Calculated properties

| crystal | case | theory | remark | Sc-Cl distance in the transition state (breaking bond) [Å] | magnitude of the transition state's imaginary frequency (rigid slab) [cm-1] | net Bader charge on the adsorbate in the transition state [e] | zero-point correction to the forward barrier [eV] |
|---|---|---|---|---|---|---|---|
| the reaction ScCl3* → ScCl2* + Cl* on Al/Sc-terminated Al3Sc(111) precovered with 10.3 H per nm² | 1.16 nm² cell | rev-vdW-DF2 | the barrier may be far too high, as the path may not begin at the reactant's lowest pose; the layer rearranges into a higher form than its reference, and a lower one may exist | 3.34 | 27 | -0.67 | -0.02 |